At the r2SCAN level, SrSc4InON2 (space group #63) shows a ΔHf of -1.81 eV/atom.

At the r2SCAN level, CaMg15Ge16AsN31 (space group #1) shows a ΔHf of -0.67 eV/atom.

According to r2SCAN, Th2Pt2Sn (space group #127) has a ΔHf of -1.22 eV/atom.

At the HSE06 level, CuTaW3O12 (space group #2) shows a ΔHf of -2.11 eV/atom.

According to HSE06, BCN (space group #9) has a ΔHf of -0.80 eV/atom.

At the r²SCAN+rVV10 level, RbScHf2Se6 (space group P-31m) shows a ΔHf of -1.70 eV/atom.

According to r²SCAN+rVV10, Mg5TeSe2S2 (space group #119) has a ΔHf of -1.42 eV/atom.

At the r2SCAN level, Hf3NbC3N (space group #221) shows a ΔHf of -1.22 eV/atom.

According to r2SCAN, Se8O15 (space group C2) has a ΔHf of -0.65 eV/atom.

At the r²SCAN+U+rVV10 level, thulium iron garnet (Tm3Fe5O12) shows a ΔHf of -2.62 eV/atom.

At the r2SCAN level, Pb2GeO6 (space group #136) shows a ΔHf of -1.20 eV/atom.

According to r2SCAN, GaHfV2N2 (space group P63/mmc) has a ΔHf of -1.18 eV/atom.